Simulation summary

| crystal | symmetry | system | method | net Bader charge of platinum [e] | Pt magnetic moment [μB] | V_rel [Å³] | d_min(Pt-Hf) [Å] |
|---|---|---|---|---|---|---|---|
| HfC (hafnium carbide) | Fm3̄m, #225 | platinum at the carbon position (Pt_C) | r²SCAN | -1.46 | 0 | 17.0 | 2.53 |